First-principles data

PET-OMAD-S (machine-learned potential) run on Si4C3Ge (P-43m), -0.5% biaxial strain in the (001) plane finished: strain energy per atom = 0.495 meV per atom, mean in-plane stress (negative in compression) = -1.305 GPa
PBEsol run on rhombohedral CuGePO (#160) finished: elastic stiffness coefficient c44 = 29.82 GPa, Poisson's ratio (Voigt–Reuss–Hill average) = 0.298, v_L (polycrystal) = 5.443 km/s, transverse sound velocity v_t of the polycrystalline aggregate = 2.921 km/s, Debye temperature from elastic constants = 389.7 K
PET-OMAD-S (machine-learned potential) run on monoclinic La4PAsSb2 (#10) (remark: without LO-TO splitting) finished: highest Γ-point phonon frequency = 193 cm-1
MS-B86bl run on triclinic YO2 (#2) finished: density of states within about 0.2 eV of the Fermi energy = 0.488 states/eV per atom
r²SCAN run on orthorhombic MgBa2Se3 (#71) finished: ΔE_f = -1.9 eV per atom
GW (G₀W₀@r2SCAN) run on Zn5S2Te3 (Imm2) finished: theoretical energy gap = 2.1 eV
MVS run on monoclinic HfK2Cl2I4 (#12), -2.4% uniaxial strain along [001] finished: theoretical energy gap = 2.8 eV
r²SCAN run on rhombohedral TaV2MoC4 (#160) finished: volume = 10 A^3/atom